clean Ir(111), band of the up-and-down vibration of H bonded to three Ir (one mode per cell) at the reacting site after the step Ru(EtCp)2 → C14H17Ru* + H* (Ru(EtCp)2 dissociates at a C-H bond of an ethyl's CH3), 1.0 nm² cell by DFT (PBEsol) (remark: not checked against measurements; the product may have lower forms) → infrared intensity (per cell, field normal to the surface) 0.0 km/mol
Hf-doped wurtzite Al0.75Sc0.25N with Hf on 6.25% of cation sites and charge-compensating vacancies on 2.08% of cation sites, (0001) film at -3% biaxial strain, one quasi-random Al32Sc12Hf3N48 cell, uniform polarization reversal through the layered hexagonal structure by HSE06 on r²SCAN+rVV10 geometries (remark: not checked against measurements) → switching barrier 386.9 meV per formula unit
wurtzite AlN, interstitial cobalt (Co_i), charge -1, no free-carrier scattering, averaged over directions by r²SCAN + T-matrix and Boltzmann transport (remark: this method missed its lab check on dopants that give free carriers; the defect's scattering is probably a little low) → threshold defect concentration (lowering the lattice thermal conductivity at 300 K by 10%) 3.7e+18 cm⁻³, threshold defect concentration (lowering the lattice thermal conductivity at 300 K by 50%) 5.5e+19 cm⁻³
monoclinic ZrO2, interstitial carbon (C_i) by r²SCAN with HSE06 band edges (remark: a lower state may be missing) → zero phonon line (hole capture at charge -2) 3.42 eV, relaxation energy (hole capture at charge -2) 1.17 eV, emission width at 300 K (hole capture at charge -2) 0.69 eV
amorphous In-Zn oxide (In:Zn = 1:3), O atom (bonded to 1 In and 3 Zn at 1.96 to 2.16 Å), defect-free, quenched sample 6 by r²SCAN with semicore states (remark: such values missed their lab check; a learned potential made the glass) → quadrupole coupling C_Q of ¹⁷O 2.86 MHz
reaction Mo(EtCp)* + H* → Mo* + EtCpH* on Mo(110), EtCpH: 1-ethylcyclopentadiene by harmonic transition-state theory on RPBE//rev-vdW-DF2 (remark: an adsorbate's ring lies on the surface, and has nearly left its metal; the saddle is only one stage's, and another may be higher; DFT didn't follow the whole path) → log10 of the forward rate constant in s⁻¹ (200 °C, per site at unit coverages) -6.4, log10 of the forward rate constant in s⁻¹ (300 °C, per site at unit coverages) -3.0, log10 of the forward rate constant in s⁻¹ (400 °C, per site at unit coverages) -0.7
InAs (space group F-43m) doped with 5.6×10²⁰ cm⁻³ Hf occupying 3.12% of the In sublattice, periodic array of neutral dopants, at the undoped r2SCAN+rVV10 lattice, no spin-orbit coupling by r2SCAN meta-GGA (remark: not checked against measurements; dopant states pin the Fermi level, so the carrier count is an estimate) → magnetic moment per dopant 0.35 μB, magnetic moment on Hf 0.15 μB, magnetic moment on Hf's neighbors -0.01 μB
(111)-oriented CoSi2 with a bare surface ending in the atomic planes Si, Co, Si, surface Si atom (bonded to 3 Co and 3 Si, and to F of the adsorbate; level with the adsorbate-free surface's top heavy atom; one of 2 alike) beside intact adsorbed TaF5, coverage 0.91 per nm² by RPBE ΔSCF on r²SCAN+rVV10 geometries (remark: its lab check passed, but had no case like this; partly dissociated, with a bond stretched by over 18%) → core-level Si 2p3/2 binding energy (from the Fermi level, calibrated to one measured line) 99.95 eV, core-level Si 2p3/2 binding-energy shift (relative to the substrate's own line) 0.46 eV
a-GaZnO (Ga:Zn = 1:2), Zn atom (with a share of the trapped electrons; neighbours O at 2.02, 2.07 and 2.17 Å; nearest metal Zn at 2.40 Å; 3.74 Å from the defect) at interstitial H (charge -1; as a hydroxyl; nearest metals Ga at 2.4 Å, Ga at 2.5 Å, Zn at 2.8 Å, Ga at 2.8 Å and Zn at 3.3 Å) by HSE06 on r²SCAN geometries (remark: such values missed their lab check; a learned potential made the glass; it may ionize in a larger cell; metals trap two of the electrons, and in HSE06 such forms are almost never as stable as charge +1; includes a lasting rearrangement of the glass; the sign means little, as η is near 1) → quadrupole coupling C_Q of ⁶⁷Zn 17.6 MHz, field-gradient asymmetry η 0.97
Bi-for-Ru substitution in amorphous Ru70Ta30, mean over sites by r2SCAN meta-GGA (remark: not checked against measurements; a learned potential made the glass; only 1 site gave a value; sites were chosen for an easy hop of the host's atom) → binding energy to a neighbouring Ru vacancy (positive if they attract) 0.80 eV, barrier to hop into a neighbouring Ru vacancy 0.40 eV
adsorbate-free buckled-dimer Si(100)-p(2×2) surface, one impact of a neutral 50 eV Xe atom, incident along the normal, aimed at a point 0.1 Å from the highest Si atom, on a line that passes 0.10 Å from Si at the top and 1.82 Å from Si 1.4 Å below the top, slab at 0 K, depths below the host's highest atom, negative above it by r²SCAN molecular dynamics (remark: one trajectory, not a mean) → distance from the projectile to its nearest atom (at 42.3 fs) 2.12 Å, distance from the projectile to its nearest atom (at 54 fs) 2.73 Å, distance from the projectile to its nearest atom (at 111.3 fs) 2.22 Å, distance from the projectile to its nearest atom (at 228.4 fs) 2.83 Å, distance from the projectile to its nearest atom (at 354.4 fs) 2.62 Å, distance from the projectile to its nearest atom (at 522.4 fs) 2.89 Å
α-cristobalite SiO2(101) surface with 4.9 single silanol groups/nm², reaction O-WF3(OH)2* + H2O → O-WF2(OH)3* + HF (co-reactant's ligand exchange; following O-H* + WF6 → O-WF5* + HF and then O-WF5* + H2O → O-WF4(OH)* + HF and then O-WF4(OH)* + H2O → O-WF3(OH)2* + HF; the grafted W is bonded to one O of the surface), 1.63 nm² cell by r²SCAN+rVV10 → highest occupied level of the slab (after the step, with any gaseous product gone, relative to vacuum) -8.02 eV, lowest unoccupied level of the slab (after the step, with any gaseous product gone, relative to vacuum) -4.00 eV, change in the cell's outward dipole (after the step, with any gaseous product gone, from the surface before the step) 0.61 e Å
CO adsorbed on Si-terminated NiSi2(111) precovered with 10.4 Si per nm², 1.15 nm² cell by rev-vdW-DF2 → C-O bond length within the adsorbate 1.14 Å
Nb [Im-3m, #229], vacancy-assisted diffusion of substitutional tantalum on niobium sites, path: the lowest for long-range travel by DFT (PBEsol) (remark: an unconfirmed saddle; this method missed its lab check) → lowest principal value of the saddle's elastic dipole less the ground state's orientation average (positive if it expands the crystal) -6.3 eV, middle principal value of the saddle's elastic dipole less the ground state's orientation average (positive if it expands the crystal) 2.7 eV, highest principal value of the saddle's elastic dipole less the ground state's orientation average (positive if it expands the crystal) 2.7 eV
MeCpH adsorbed on Rh(100), MeCpH: 1-methylcyclopentadiene by r²SCAN+rVV10//rev-vdW-DF2 (remark: the same calculation in rev-vdW-DF2 missed its lab check on binding energies) → harmonic free energy of adsorption at 10 Pa (200 °C) -1.72 eV, harmonic free energy of adsorption at 10 Pa (300 °C) -1.43 eV, harmonic free energy of adsorption at 10 Pa (400 °C) -1.14 eV
TaB2 [P6/mmm, #191], zinc diffusing by the vacancy mechanism, on Ta's site, paired with a vacancy of Ta by optB86b-vdW on r²SCAN geometries (remark: not checked against measurements) → solute-vacancy binding energy (positive if they attract) 0.04 eV
rock-salt MgO, palladium at the magnesium position (Pd_Mg), net spin 2 μB at charge 0 and 1 μB at charge -1 by HSE06 hybrid DFT → mass-weighted displacement ΔQ between the charge states (0/-1) 1.51 amu^½ Å, largest displacement of an atom between the charge states (0/-1) 0.18 Å
IrCl3 adsorbed on Si-terminated IrSi(011) (axes b < a < c) precovered with 3.8 N(CH3)2 per nm², 1.57 nm² cell by rev-vdW-DF2 (remark: the layer rearranges into a higher form than its reference, and a lower one may exist; an adsorbed state may be short-lived; it may split as it lands) → shortest bond from adsorbate Ir to surface Si 2.22 Å, shortest bond from adsorbate Ir to surface Ir 2.73 Å, shortest bond from adsorbate Cl to surface Si 2.18 Å, longest Ir-Cl bond length within the adsorbate 2.72 Å
wurtzite GaN, lead at the gallium position (Pb_Ga), charge 0, spin 1/2, about C3v symmetry, nucleus: Ga with 4 N at 1.92 to 1.96 Å, 3.96 Å from the atom with the most spin, mean of 6 alike by DD-PBE0 on HSE06 geometries (remark: the isotropic part lacks core polarization) → isotropic ⁶⁹Ga hyperfine coupling a -16.3 MHz, axial ⁶⁹Ga hyperfine coupling b (A∥ = a + 2b) 0.43 MHz
CuCl(110), ligand transfer Cl* + HI → I* + HCl, which hands I to a top Cu atom (originally bonded to 3 Cl), 1.60 nm² cell by rev-vdW-DF2//r²SCAN+rVV10 (remark: r2SCAN+rVV10 missed its lab check on barriers; a lower path may exist; the whole slab distorted, so it may not be the real surface) → activation barrier (from the adsorbed state) 0.22 eV, transition-state energy (relative to the separated reactants) -0.16 eV, reverse barrier (from the adsorbed products) 0.06 eV
clean W(110), surface W atom (bonded to 10 W, and to F of the adsorbate; level with the adsorbate-free surface's top heavy atom; one of 3 alike) beside intact adsorbed hexafluorobutadiene, coverage 0.88 per nm² by r²SCAN ΔSCF on r²SCAN+rVV10 geometries (remark: its lab check passed, but had no case like this; at best metastable, as a reacted form is lower) → core-level W 4f7/2 binding energy (from the Fermi level, calibrated to one measured line) 31.38 eV, core-level W 4f7/2 binding-energy shift (relative to the substrate's own line) -0.01 eV, initial-state part of the W 4f7/2 shift (relative to the substrate's own line) 0.17 eV, final-state (screening) part of the W 4f7/2 shift (relative to the substrate's own line) -0.18 eV
bare anatase TiO2(101), ordered monolayer of the phosphonic acid C11H26NO3P (R-PO(OH)2 → RPO3H* + H*, R = 11-aminoundecyl, H* on a surface anion), 2.58 molecules per nm², 1 per cell by r²SCAN+rVV10 on rev-vdW-DF2 geometries (remark: not checked against measurements) → reaction energy per molecule (from the uncoated surface and the gas, negative if favourable) -3.44 eV
β-phase Si3N4 (10-10) surface with areal densities of 4.5 NH2/nm² and 4.5 NH/nm², band of the umbrella of CH3 bonded to Si (3 modes per cell) at the reacting site after the step N-H* + SiMe3(NMe2) → N-SiMe3* + HNMe2, 1.3 nm² cell by DFT (PBEsol) (remark: such values missed their lab check in r2SCAN+rVV10; the product may have lower forms) → harmonic wavenumber (intensity-weighted mean) 1210 cm-1
gaseous B2Cl4, name: diboron tetrachloride by binary-encounter-Bethe (BEB) theory on G0W0 levels//ωB97X-D3(BJ) (remark: this method missed its lab check) → peak total electron-impact ionization cross section 16.6 Å²